First-principles data

Ni3Si2O5(OH)4 [P31m]; r2SCAN+U+rVV10; layer thickness between outermost nuclei: 5.24 Å; layer strain when freed: 0.4 %; layer spacing in the crystal: 7.19 Å; shortest contact between layers: 2.04 Å
iron oxyhydroxide [Cmc21, no. 36]; r2SCAN+U+rVV10; layer thickness between outermost nuclei: 5.56 Å; layer spacing in the crystal: 6.19 Å; shortest contact between layers: 1.62 Å
BN [P63/mmc]; r2SCAN+rVV10; layer thickness between outermost nuclei: 0 Å; layer strain when freed: 0.0 %; layer spacing in the crystal: 3.29 Å; shortest contact between layers: 3.29 Å
NaY(IO3)4 [Cc, no. 9]; r2SCAN+rVV10; layer thickness between outermost nuclei: 15.64 Å; layer spacing in the crystal: 15.50 Å; shortest contact between layers: 2.51 Å
SrBi5O9 [P1]; r2SCAN+rVV10; layer thickness between outermost nuclei: 6.69 Å; layer spacing in the crystal: 9.33 Å; shortest contact between layers: 3.15 Å
Ti5P2Te4 [R-3m, no. 166]; r2SCAN+rVV10; layer thickness between outermost nuclei: 16.13 Å; layer strain when freed: -0.2 %; layer spacing in the crystal: 19.50 Å; shortest contact between layers: 4.01 Å
CH5MnO4P [Pnma, no. 62]; r2SCAN+rVV10; layer thickness between outermost nuclei: 7.85 Å; layer strain when freed: 0.0 %; layer spacing in the crystal: 8.49 Å; shortest contact between layers: 2.46 Å
YPSe2S2 [P-1, no. 2]; r2SCAN+rVV10; layer thickness between outermost nuclei: 5.20 Å; layer spacing in the crystal: 7.00 Å; shortest contact between layers: 3.61 Å
GdH2Cl [R-3m, no. 166]; r2SCAN+rVV10; layer thickness between outermost nuclei: 6.83 Å; layer strain when freed: 0.0 %; layer spacing in the crystal: 9.78 Å; shortest contact between layers: 3.66 Å
vanadium pentoxide [Pnma, no. 62]; r2SCAN+rVV10; layer thickness between outermost nuclei: 4.82 Å; layer spacing in the crystal: 4.92 Å; shortest contact between layers: 2.61 Å
Ag2MgP2S6 [C2/c, no. 15]; r2SCAN+rVV10; layer thickness between outermost nuclei: 3.45 Å; layer spacing in the crystal: 6.59 Å; shortest contact between layers: 3.35 Å
C14H6Ag2N2NiO10 [P-1, no. 2]; r2SCAN+rVV10; layer thickness between outermost nuclei: 11.79 Å; layer spacing in the crystal: 8.28 Å; shortest contact between layers: 1.92 Å